First-principles data

When TaNb2C3 (10-10) (space group P-3m1, no. 164) (8.2 Å thick layer) is calculated with DFT-PBE, the density of states within about 0.2 eV of the Fermi level is 0.376 states/eV per atom.
When a (10-10) thin film of TaN (roughly 8 Å in thickness, outermost Ta sites occupied by Nb) is calculated with DFT-PBE, the density of states within about 0.2 eV of the Fermi level is 0.424 states/eV per atom.
When BaGe3 (10-11) (space group P63/mmc, no. 194) (11.5 Å thick layer) is calculated with DFT-PBEsol, the density of states within about 0.2 eV of the Fermi level is 0.248 states/eV per atom.
When orthorhombic Cu2GeSe3 (100) (8.0 Å thick layer) is calculated with DFT (r2SCAN) (remark: doubtful), the density of states within about 0.2 eV of the Fermi level is 0.138 states/eV per atom.
When a (100) film of MnFeGe4 (about 9 Å thick) is calculated with DFT-PBE, the density of states within about 0.2 eV of the Fermi level is 0.717 states/eV per atom, the spin polarisation near the Fermi level is -22.46 % and the largest spin moment on one atom is 2.639 μB.
When CuO (space group P42/mmc, no. 131) is calculated with revPBE+D3(BJ), the density of states within about 0.2 eV of the Fermi level is 0.549 states/eV per atom and the mean Fermi velocity is 2.994 10⁵ m/s.
When a (010) thin film of Ca2PdCd (thickness t ≈ 8 Å (ordered-cell indices)) is calculated with DFT-PBE, the density of states within about 0.2 eV of the Fermi level is 0.594 states/eV per atom.
When the (100) surface of ScAuGe (space group P4/nmm) (11.9 Å film) is calculated with DFT-PBEsol, the density of states within about 0.2 eV of the Fermi level is 0.528 states/eV per atom.
We ran DFT-PBEsol on a (010) film of RhSi (about 9 Å thick, with Ir for the outermost Rh) and found that its density of states within about 0.2 eV of the Fermi level is 0.290 states/eV per atom.
When TiGeSi (001) (space group C2/c, no. 15) (4.3 Å thick layer) is calculated with DFT (r2SCAN), the density of states within about 0.2 eV of the Fermi level is 0.652 states/eV per atom.
We ran WC on a (100) thin film of NiCu (parent-cubic {111} orientation, thickness of about 8 Å, with replacement of the outermost copper by iron) (remark: doubtful) and found that its density of states within about 0.2 eV of the Fermi level is 1.054 states/eV per atom and its largest spin moment on one atom is 2.815 μB.
We ran DFT (LDA) on tetragonal WSi2 (110) (space group I4/mmm, no. 139) (13.6 Å thick layer) and found that its density of states within about 0.2 eV of the Fermi level is 0.430 states/eV per atom.
When the (010) surface of PtNiGeSi (space group P21/m) (7.2 Å film) is calculated with DFT-PBE, the density of states within about 0.2 eV of the Fermi level is 0.553 states/eV per atom.
We ran DFT-PBE on the (001) surface of Li2AgSn2 (space group I41/amd) (14.9 Å film) and found that its density of states within about 0.2 eV of the Fermi level is 0.421 states/eV per atom.
When MgSnSb2 (11-20) (space group R3m, no. 160) (6.9 Å thick layer) is calculated with DFT-PBEsol, the density of states within about 0.2 eV of the Fermi level is 0.608 states/eV per atom.
We ran rev-vdW-DF2 on δ-TiN and found that its density of states within about 0.2 eV of the Fermi level is 0.421 states/eV per atom and its mean Fermi velocity is 7.048 10⁵ m/s.